Calculated properties

crystal  symmetry  case  functional  remark  result
Mg2Co2Ge  P4/mbm, tetragonal  -  SevenNet-0 (machine-learned potential)  -  formation energy from the elements -0.13 eV atom⁻¹
TaAlN2  P3m1, trigonal  -  HSE06  -  calculated bandgap 0.00 eV
Ca2Ir3O8  R-3m, rhombohedral  Ca_i⁰ defect, 26 atoms per supercell, pure elements as reference  optB88-vdW  doubtful: it includes the strain energy of another functional's geometry  defect formation enthalpy ΔH_f -2.81 eV
YGaI4  C2/m, monoclinic  O_i⁰ defect, 36 atoms per supercell, pure elements as reference  rVV10  -  defect formation enthalpy ΔH_f -1.38 eV
cubic In2O3  -  Cr_In defect (site 1 of 2), 1 out of 16  r2SCAN  -  lattice parameter a 10.10 Å; avg. dopant–NN distance (6 neighbors) 2.035 Å; atomic volume change ΔΩ/Ω_0 -1.624 %
HCoOCl  P63mc  (11-20) surface, 8.2 Å film  SevenNet-0 (machine-learned potential)  -  E_surf 0.29 J/m^2
Ba5Ca  Amm2, orthorhombic  (110) facet, 9.1 Å thick film  PBEsol  doubtful: the cells may differ in a second way, such as a distortion that only some of them made, so their differences needn't come from the stated change  work function φ 2.38 eV
ordered Mg0.2Zn0.8Se0.8Te0.2  Imm2, orthorhombic  (010) facet, 4.1 Å thick film  HSE12  -  VBM depth below vacuum 6.21 eV